DFT results

Calculations on a (100)-oriented Cs2CuAuCl2Br4 surface [I4/mmm] (3.7 Å film) with r2SCAN meta-GGA yield a surface energy σ of 0.2 J/m2.
With HSE06 hybrid DFT, we obtain for a (100)-oriented FeRhCu2 surface [I-4m2] (5.5 Å film) (remark: doubtful: it includes the strain energy of another functional's geometry) a surface energy σ of 1.8 J/m2.
Calculations on a (101)-oriented Ni2AuSn surface [I4/mmm] (13.2 Å film) with DFT (PBEsol) yield a surface energy σ of 1.2 J/m2.
With r2SCAN+D3(BJ)-ATM, we obtain for a (001)-oriented Sr2Ga2Ge surface [C2/m] (10.5 Å film) (remark: doubtful: it includes the strain energy of another functional's geometry) a surface energy σ of 0.8 J/m2.
With SevenNet-l3i5 (machine-learned potential), we obtain for a (110)-oriented YTaN2O surface [Pnma] (9.2 Å film) a surface energy σ of 1.5 J/m2.
With SOGGA, we obtain for a (11-20)-oriented YZnAsO surface [R-3m] (5.9 Å film) (remark: doubtful: it includes the strain energy of another functional's geometry) a surface energy σ of 0.9 J/m2.
With DFT (PBEsol), we obtain for a (0001)-oriented Fe2Al surface [P-3m1] (12.7 Å film) a surface energy σ of 3.0 J/m2.
With r2SCAN meta-GGA, we obtain for a (10-10)-oriented CaAuAl surface [P-62m] (18.5 Å film) a surface energy σ of 0.9 J/m2.
With MACE-MPA-0 (machine-learned potential), we obtain for a (001)-oriented V4Pd5 surface [I4/mmm] (5.5 Å film) a surface energy σ of 1.8 J/m2.
With SevenNet-l3i5 (machine-learned potential), we obtain for a (110)-oriented rutile magnesium fluoride surface [P42/mnm] (16.4 Å film) a surface energy σ of 0.6 J/m2.
Calculations on a (10-10)-oriented Nb2Co3Sn surface [P63/mmc] (12.9 Å film) with DFT (PBEsol) yield a surface energy σ of 2.8 J/m2.
With HISS, we obtain for the (11-20) surface of In4P3As [P3m1] (10.5 Å film) (remark: doubtful: it includes the strain energy of another functional's geometry) a surface energy σ of 0.6 J/m2.
Calculations on a (110)-oriented NbCoCuIn surface [F-43m] (4.3 Å film) with DFT (PBEsol) yield a surface energy σ of 1.8 J/m2.
Calculations on a (010)-oriented Sr2PdIn2 surface [C2/m] (8.8 Å film) with r2SCAN meta-GGA yield a surface energy σ of 0.7 J/m2.
With r2SCAN meta-GGA, we obtain for a (010)-oriented Ga2MnWO8 surface [Cmmm] (10.0 Å film) a surface energy σ of 0.4 J/m2.
Calculations on a (010)-oriented InAuNiSn surface [C2/m] (8.3 Å film) with SOGGA (remark: doubtful: it includes the strain energy of another functional's geometry) yield a surface energy σ of 1.2 J/m2.
With HSE06 hybrid DFT, we obtain for the (11-20) surface of Rh2Co3Ni [P3m1] (5.1 Å film) (remark: doubtful: it includes the strain energy of another functional's geometry) a surface energy σ of 1.9 J/m2.
Calculations on a (010)-oriented InAlS2 surface [Ima2] (4.5 Å film) with r2SCAN meta-GGA yield a surface energy σ of 0.5 J/m2.
Calculations on a (101)-oriented Pt4AgCu5 surface [P4/mmm] (8.1 Å film) with HSE06 hybrid DFT (remark: doubtful: it includes the strain energy of another functional's geometry) yield a surface energy σ of 1.6 J/m2.
Calculations on a (010)-oriented AcCN2F surface [P21/m] (12.3 Å film) with r2SCAN meta-GGA yield a surface energy σ of 0.8 J/m2.
Calculations on a (110)-oriented NiAlGe surface [F-43m] (7.9 Å film) with r2SCAN+rVV10 yield a surface energy σ of 1.8 J/m2.
With HISS, we obtain for a (010)-oriented NiSn2 surface [Pnma] (4.0 Å film) (remark: doubtful: it includes the strain energy of another functional's geometry) a surface energy σ of 0.9 J/m2.
With PET-OMat-S (machine-learned potential), we obtain for the (101) surface of Cs2TcBr4I2 [I4/mmm] (12.4 Å film) a surface energy σ of 0.0 J/m2.
Calculations on a (10-10)-oriented alpha-copper gallium oxide surface (6.9 Å film) with r2SCAN+D4 yield a surface energy σ of 2.2 J/m2.